Computed values

* LiCrV2S4 in P3m1: r2SCAN average volume per atom 15.8 Å^3/atom
* CuBSe2 in Pna21: HSE06 calculated minimum vertical gap between the valence and conduction bands 2.93 eV
* NiPtS2Br2 in P-3m1: r2SCAN+rVV10 maximum local magnetic moment 1.52 Bohr magnetons, magnetisation μ0M 0.00 T, energy of the lowest non-ferromagnetic order relative to the ferromagnetic state -2 meV per magnetic atom
* (210) Na3AgGeTe4 surface in P-43n: r2SCAN+rVV10 (remark: perhaps lowered by a distortion) surface energy 0.31 J/m^2
* Ba2CaSc2S6 in C2/c: r2SCAN average volume per atom 24.4 Å^3/atom
* Sc3ZrN4 in R-3m: r2SCAN r2SCAN electron-phonon resistivity at room temperature in the lowest-resistivity direction, including any SOC correction 18.13 μΩ-cm
* TeSeO4 in P21: r2SCAN ion-clamped dielectric constant (r²SCAN) 4.82
* Cu2GaAlO4 in P-3m1: r2SCAN theoretical density 5.74 g/cm3, energy above the convex hull of competing phases 11 meV/atom, cohesive energy per atom 5.07 eV/atom